the reaction Al(N(CH3)2)(Me-amd)* → Al(N(CH3)2)* + Me-amd* on Al-terminated θ-CuAl2(001) (Me-amd: N,N'-dimethylacetamidinate) was studied in harmonic transition-state theory on r2SCAN+rVV10//rev-vdW-DF2 (remark: the same calculation in rev-vdW-DF2 missed its lab check on barriers), where its log10 k$_{fwd}$ (s⁻¹) at 200 °C equals 3.7, its log10 k$_{fwd}$ (s⁻¹) at 300 °C equals 5.4, its log10 k$_{fwd}$ (s⁻¹) at 400 °C equals 6.6 and its log10(k$_{rev}$/s⁻¹) at 300 °C, per site at unit coverages equals 4.9.